crystal  symmetry  theory  magnetization M [μB per atom]
ordered YGa0.5Al0.5O3  P2_1/c, #14  DFT-r2SCAN  0.00
NaBa3SiS3  I-43m, #217  DFT-r2SCAN  0.00
Al2(AsO4)(PO4)  P3_221, #154  DFT-r2SCAN  0.00
BiInSn6Te8  Fm-3m  r2SCAN+rVV10  0.00
Hf2Tl3BBi2  P-3m1, #164  r2SCAN+rVV10  0.00
Cs3YAs2  Ibam, #72  DFT-r2SCAN  0.00
Mg7GeMo16O56  P1, #1  DFT-HSE06  0.00
LuGa2  Imma, #74  DFT-r2SCAN  0.00